The reaction O-H* + O-SiMe(OMe)2* → (O)2SiMe(OMe)* + MeOH (later ligand exchange; following O-H* + SiMe(OMe)3 → O-SiMe(OMe)2* + MeOH; the grafted Si is bonded to one O of the surface) on a-SiO2 slab with a surface OH concentration of 4.1 per nm² (1.45 nm² cell) was studied in r2SCAN+rVV10 (remark: one patch of a glass that a learned potential made), where its length of the new Si-O bond in the product equals 1.67 Å and its length of the new H-O bond in the product equals 0.97 Å.